Computed values

1. Si(nPr)(OMe)3 adsorbed on amorphous SiO2 with 2.1 OSiMe3 and 2.1 OH per nm², coverage 0.69 per nm², intact: r²SCAN+rVV10 (remark: not checked against measurements; one small patch, and a learned potential made the glass; the surface is metastable, as it has a lower form) electronic adsorption energy ΔE_ads, exothermic negative -0.85 eV
2. Rh3P2 (P-4m2), r2SCAN structure: LAK (remark: the lattice has imaginary phonons at 295 K in one or more functionals) ρ₀λ product along a (constant mean free path approximation) 16.4 ×10⁻¹⁶ Ω m², (ρ₀λ)_c, constant mean free path 14.0 ×10⁻¹⁶ Ω m², ρλ (constant λ, from direction-averaged σ) 15.5 ×10⁻¹⁶ Ω m²